Calculated properties

CaRh2Si2 (I4/mmm), (100) surface, 4.0 Å film
functional: SCAN+rVV10
remark: doubtful: it includes the strain energy of another functional's geometry
surface energy σ: 2.0 J m-2

ordered HgS0.25Se0.5Te0.25 (#1), neutral Se vacancy defect (site 1 of 2), 32-atom host supercell, chemical potentials taken from the elemental phases
functional: r²SCAN
formation energy E_f: 1.2 eV

ordered MoTeSe0.5S0.5, 2D slab
functional: TASK
remark: doubtful
conduction band minimum below the vacuum level: 3.6 eV

Ba2Mg3Al intermetallic (#166), neutral Mg self-interstitial, 24 atoms per supercell
functional: SCAN
DOS within ~0.4 eV of EF: 0.673 states/eV per atom

SrAuSbSe3 (#11)
functional: rMS-RPBEl
DOS within ~0.4 eV of EF: 0.088 states/eV per atom

Ba2RhPdGa (P4/nmm)
functional: r²SCAN
ΔHf: -0.6 eV atom⁻¹

AuIn intermetallic, slab model of the (001) surface, thickness ~13 Å, Sn replacing the outermost In atoms
functional: r²SCAN
remark: doubtful
DOS within ~0.2 eV of EF: 0.391 states/eV per atom

Bi2InSe4I (C2/m), neutral In-on-Bi antisite, 24-atom cell
functional: GW (G0W0@HSE06)
computed largest spacing between adjacent energy levels near the Fermi level: 1.817 eV
computed electronic gap between occupied and empty levels: 1.817 eV

3C-SiC (#216), Au incorporated on the Si sublattice, on 1 of 27 sublattice sites
functional: PET-OMat-S+D3(BJ) (machine-learned potential)
substitution energy: 6.4 eV

LaRuIrAsP (#20)
functional: HSE06
computed Eg: 0.0 eV

PdSi7O16 (#1), middle one of the dopant pairs
functional: PBEsol
remark: doubtful: the cells may differ in a second way, such as a distortion that only some of them made, so their differences needn't come from the stated change
pair association energy (negative favors association): -0.025 eV

TiAgAl2 intermetallic (#99), (110) facet, 6.3 Å slab
functional: HSE06
work function: 4.2 eV

CrFe3Ir4 intermetallic (#139)
functional: BEEF-vdW
DOS within ~0.2 eV of EF: 1.087 states/eV per atom
spin polarisation of the electronic states near the Fermi level: 2.24 %
largest single-site spin moment (m_max): 2.410 μ_B

Hf3Ti2C2N3 (Imm2), (010) surface, 6.7 Å film
functional: HSE06
computed Eg: 0.0 eV

lanthanum zinc manganese germanide (La2Zn3MnGe4) (#115)
functional: HSE06
DOS within ~0.4 eV of EF: 0.269 states/eV per atom
spin polarisation of the electronic states near the Fermi level: -41.83 %
largest single-site spin moment (m_max): 4.206 μ_B

AuSnSbTe3 (#11)
functional: HSE06
computed largest spacing between adjacent energy levels near the Fermi level: 0.807 eV
computed electronic gap between occupied and empty levels: 0.807 eV

strontium cadmium germanide (SrCd2Ge2) (#139), Sb incorporated on the Ge sublattice, on 1 of 10 sublattice sites
functional: r²SCAN-L
DOS within ~0.4 eV of EF: 0.363 states/eV per atom

LiCu2TaSe2S2 (#3)
functional: HSE06
remark: doubtful
electron effective mass: 0.96 m0

Ca4ZnO5 (I4), (110) surface, 10.4 Å film
functional: r²SCAN+rVV10
surface energy σ: 1.5 J m-2

calcium gallium oxide (CaGa4O7) (#15), Mo incorporated on the Ga sublattice (site 2 of 2), on 1 of 16 sublattice sites
functional: BEEF-vdW
computed largest spacing between adjacent energy levels near the Fermi level: 2.610 eV
computed electronic gap between occupied and empty levels: 0.000 eV

Ta2Co (I4/mcm), Ni substituting for Co, 1 in 8
functional: PBEsol
substitution energy: 0.0 eV

H3CuZnO3Cl (#11), neutral H self-interstitial, 36 atoms per supercell
functional: PBEsol+DMFT
maximum long-time d-shell magnetic moment in the paramagnetic phase: 0.895 μ_B
maximum equal-time d-shell moment: 0.957 μ_B

Si (#17)
functional: r²SCAN
computed largest spacing between adjacent energy levels near the Fermi level: 1.039 eV
computed electronic gap between occupied and empty levels: 1.039 eV
lab value: Si (phase not stated): band gap 1.12 eV (indirect, intrinsic)

Ta3Cu2 intermetallic (#139)
functional: SG4
DOS within ~0.4 eV of EF: 0.558 states/eV per atom